{"compound": "PtAlTeO6", "space_group": "P42nm, No. 102", "method": "r²SCAN", "mean interband ε″ (800–2500 nm)": 6.1}
{"compound": "HfAsTe", "space_group": "Immm, No. 71", "method": "r²SCAN", "mean interband ε″ (800–2500 nm)": 28}
{"compound": "La2YRhPd2Sn3", "space_group": "Amm2, No. 38", "method": "r²SCAN", "mean interband ε″ (800–2500 nm)": 20}
{"compound": "Ti2InN", "space_group": "R-3m, No. 166", "method": "r²SCAN", "mean interband ε″ (800–2500 nm)": 32}